Computed values

PbSn4S5 in I4/mmm, -0.8% biaxial strain in the (001) plane
functional: GGA-PBEsol
strain perpendicular to the (001) plane: 0.161 %

ReMoO6 in P4/mmm, biaxial ε_∥ = +1%, (001) plane
functional: GGA-PBEsol
strain perpendicular to the (001) plane: -0.161 %

Al5P4As in I-4, biaxial ε_∥ = -1%, (001) plane
functional: GGA-PBEsol
strain perpendicular to the (001) plane: 1.019 %

Na2La2Si3O10 in I4/mmm, -2.4% biaxial strain in the (001) plane
functional: r²SCAN
strain perpendicular to the (001) plane: 2.108 %

CrN in I4/mmm, biaxial ε_∥ = -1.5%, (001) plane
functional: GGA-PBEsol
strain perpendicular to the (001) plane: 0.458 %

Ba2Zr2N3F3 in P4mm, -0.5% biaxial strain in the (001) plane
functional: GGA-PBE
strain perpendicular to the (001) plane: 0.598 %

Co2PdPtCu4 in P4mm, biaxial ε_∥ = +0.75%, (001) plane
functional: GGA-PBE
strain perpendicular to the (001) plane: -1.126 %

AgInCr2O8 in I-4, biaxial ε_∥ = +0.8%, (001) plane
functional: GGA-PBE
remark: doubtful
strain perpendicular to the (001) plane: -1.174 %

Pb2RuNbO6 in P4/mmm, biaxial ε_∥ = +2%, (001) plane
functional: GGA-PBE
strain perpendicular to the (001) plane: -1.159 %

HfTiO4 in I-4m2, biaxial ε_∥ = +0.8%, (001) plane
functional: LDA
strain perpendicular to the (001) plane: -1.079 %

Pb2ZrTiO6 in I4mm, -1.6% biaxial strain in the (001) plane
functional: GGA-PBEsol
strain perpendicular to the (001) plane: 2.865 %

InAlSb2 in P-4m2, biaxial ε_∥ = -0.75%, (001) plane
functional: GGA-PBEsol
strain perpendicular to the (001) plane: 0.803 %